Computed values

Crystal  Space group  Case  Functional  Remark  Lowest principal value of the elastic dipole difference, saddle point minus orientation-averaged ground state (positive = expansive) [eV]  Middle principal value of the elastic dipole difference between the transition state and the orientational average of the ground state, positive for expansion [eV]  ΔP_max, largest principal elastic dipole of the transition state after subtracting the orientation-averaged ground-state dipole (positive for dilatation of the crystal) [eV]
hafnium oxide (HfO2)  Pca21  Fe hopping between interstitial positions, path: the lowest for long-range travel along one line, charge +3  PBEsol  a change of spin could lower the barrier; a rival form or path lies close; the supercell may bias an open shell's anisotropy; not checked against measurements  -14.7  -7.0  9.8
3C-silicon carbide  F-43m  W hopping between interstitial positions, path: the lowest for long-range travel, charge +1  PBEsol  not checked against measurements  -6.5  -4.7  0.4